DFT results

Compound & Symmetry & Case & Functional & Remark & Result \\
\hline
Ag2CuPS4 & I-4, tetragonal & vacancy on the S sublattice (V_S), in the growth that favours it most & r²SCAN with HSE06 band edges & further charges may be stable & formation energy at the VBM for charge state +2 1.38 eV; formation energy at the VBM for charge state 0 1.20 eV \\
ordered Zr0.25Ti0.75Se2 & R-3m, rhombohedral & - & r²SCAN+rVV10 & - & E_exf 18.3 meV/Å²; E_exf per atom 69 meV/atom; exfoliation energy for a more favorable stacking order 21.2 meV/Å²; monolayer work function 5.50 eV; geometric thickness of one layer (without vdW radii) 3.09 angstrom \\
molysite (FeCl3) & R-3, rhombohedral & (10-17)-oriented surface, outermost layer Cl, subsurface Cl and Fe, from the bulk band edges & r²SCAN+U+rVV10 & - & conduction band minimum below the vacuum level 5.90 eV \\
γ-Cu9In4 & - & dilute S solute & r2SCAN & it replaces Cu & solution energy E_sol at solute saturation 1.73 eV; ΔV 6.1 Å³ per solute atom \\
Sr4AgF10(01-15) surface & R-3m, rhombohedral & outermost layer 5 F, subsurface Sr4Ag, from the bulk band edges & HSE06 & - & ionization potential 7.49 eV \\
cuprite Cu2O & - & vacancy–H complex (V_Cu–H_i) & HSE06 & - & pair binding energy (E_F = E_v + E_g/2, positive = bound) 2.31 eV \\
Ba3SiO & Imma & (011) surface, ending in half a plane of Ba over Si and, on the other side, ending in half a plane of Ba over O & r²SCAN+rVV10 & - & mean surface excess energy per unit area 0.83 J m-2; directionally averaged mean tensile surface stress f 0.6 N/m \\
MgGa2SnN4 & I-42m, tetragonal & interstitial Mg (Mg_i) diffusion, ion charge: 2, path: the easiest & r²SCAN on a learned potential's paths & - & E_m 2.19 eV \\